Simulation summary

formula  symmetry  theory  mean atomic volume [Å^3/atom]
Ca10MgCd  I4/mmm, no. 139  DFT (LDA)  35.9